{"compound": "diffusion of the pair of substitutional Cu and a vacancy on N sites along the Σ3 (112)[1-10] symmetric tilt grain boundary in rock-salt TiN", "method": "PBEsol", "remark": "not checked against measurements", "point-defect segregation energy from bulk TiN (negative if exothermic) [eV]": -3.97}